Calculated properties

Within r2SCAN, an N vacancy near the interface of SiO2 on Si3N4 (5.0 Å into the amorphous Si3N4 from interface 2, at a site bonded to 3 Si) (remark: one site in one model; shallow levels aren't counted) is found to have an equilibrium charge state for E_F = E_VBM of a-Si3N4 of 1 e and an equilibrium defect charge in the n-type limit, E_F = E_C of amorphous Si3N4 of -1 e.